Computed values

crystal & system & theory & remark & Ge 3d5/2 BE (vs. E$_{vac}$ of the adsorbate-free surface, one-point calibration to experiment) [eV] & Ge 3d5/2 CLS relative to the substrate component [eV] \\
\hline
pristine p(2×2)-reconstructed Ge(100) with buckled dimers & surface Ge atom (bonded to 3 Ge, and to C of the adsorbate; 0.4 Å below the adsorbate-free surface's top heavy atom) beside the adsorbed product of the step AlMe2(OiPr) → AlMe(OiPr)* + Me*, areal coverage of 0.78 per square nanometer & HSE06 ΔSCF on r²SCAN+rVV10 geometries & its lab check passed, but had no case like this; a 3p hole stands in for the 3d one; the product may have lower forms & 33.86 & 0.04 \\